* amorphous Al2O3 with fluorine, reconstructed, one impact of a neutral 25 eV Ar atom, 0° incidence, line of flight 1.32 Å from F located 0.7 Å above the top and 1.45 Å from Al located 0.5 Å under the top, surface temperature 0 K: r2SCAN molecular dynamics (remark: one trajectory, not a mean; a learned potential made the glass) kinetic energy of the atoms that stay (at the run's end, after 227 fs) 7.41 eV, gain in potential energy (at the run's end, after 227 fs) 7.80 eV, energy carried off by the damping that stands for the surrounding solid (at the run's end, after 227 fs) 6.07 eV
* restructured model of amorphous Si3N4 containing NH2 and NH, one impact of a neutral 25 eV Ne atom, incident along the normal, aimed at a point 0.1 Å from the highest Si atom, on a line that passes 0.60 Å from H 0.7 Å above the top and 0.66 Å from N at the top, slab at 0 K: r2SCAN molecular dynamics (remark: one trajectory, not a mean; a learned potential made the glass) kinetic energy of the atoms that stay (at the run's end, after 391 fs) 3.46 eV, gain in potential energy (at the run's end, after 391 fs) 9.39 eV, energy carried off by the damping that stands for the surrounding solid (at the run's end, after 391 fs) 7.59 eV
* single free-standing layer of hexagonal BN, one impact of a neutral 5 eV Cl atom, incident along the normal, on a line that passes 0.71 Å from B at the top and 0.73 Å from N at the top, slab at 0 K: r2SCAN molecular dynamics (remark: an atom too slow to escape was removed all the same; one trajectory, not a mean) kinetic energy of the atoms that stay (at the run's end, after 225 fs) 2.13 eV, gain in potential energy (at the run's end, after 225 fs) 2.35 eV, energy carried off by the damping that stands for the surrounding solid (at the run's end, after 225 fs) 0.53 eV
* bare W(110), one impact of a neutral 75 eV Ar atom, incident along the normal, aimed at a point 0.1 Å from the highest W atom, on a line that passes 0.10 Å from W at the top and 1.48 Å from W 2.1 Å below the top, slab at 0 K: r2SCAN molecular dynamics (remark: one trajectory, not a mean) kinetic energy of the atoms that stay (at the run's end, after 703 fs) 8.24 eV, gain in potential energy (at the run's end, after 703 fs) 10.72 eV, energy carried off by the damping that stands for the surrounding solid (at the run's end, after 703 fs) 21.92 eV
* Si(100)-(2×1), with one Br on each dimer atom, one impact of a neutral 35 eV Ar atom, incident along the normal, aimed at a point 0.1 Å from the highest atom, which is Br, on a line that passes 0.10 Å from Br 2.1 Å above the top and 0.70 Å from Si at the top, slab at 0 K: r2SCAN molecular dynamics (remark: one trajectory, not a mean) kinetic energy of the atoms that stay (at the run's end, after 698 fs) 7.57 eV, gain in potential energy (at the run's end, after 698 fs) 10.45 eV, energy carried off by the damping that stands for the surrounding solid (at the run's end, after 698 fs) 11.22 eV
* uncovered TiN(100) substrate, one impact of a neutral 25 eV Ar atom, normal incidence, aimed at a point 0.1 Å from the middle of the widest gap between the top atoms, trajectory passing 1.40 Å and 1.58 Å from two topmost N atoms, slab at 0 K: r2SCAN molecular dynamics (remark: one trajectory, not a mean) kinetic energy of the atoms that stay (at the run's end, after 274 fs) 7.03 eV, gain in potential energy (at the run's end, after 274 fs) 6.68 eV, energy carried off by the damping that stands for the surrounding solid (at the run's end, after 274 fs) 7.17 eV
* bare monoclinic ZrO2(-111), one impact of a neutral 25 eV Ar atom, incident along the normal, aimed at a point 0.1 Å from the highest Zr atom, on a line that passes 1.71 Å from O at the top and 0.10 Å from Zr 0.9 Å below the top, slab at 0 K: r2SCAN molecular dynamics (remark: one trajectory, not a mean) kinetic energy of the atoms that stay (at the run's end, after 274 fs) 6.48 eV, gain in potential energy (at the run's end, after 274 fs) 9.15 eV, energy carried off by the damping that stands for the surrounding solid (at the run's end, after 274 fs) 3.93 eV
* clean Mo(110), one impact of a neutral 25 eV Xe atom, normal incidence, impact line 0.87 Å from a top Mo atom and 0.84 Å from another Mo atom 2.1 Å below the top, slab at 0 K: r2SCAN molecular dynamics (remark: one trajectory, not a mean) kinetic energy of the atoms that stay (at the run's end, after 482 fs) 5.27 eV, gain in potential energy (at the run's end, after 482 fs) 5.55 eV, energy carried off by the damping that stands for the surrounding solid (at the run's end, after 482 fs) 12.28 eV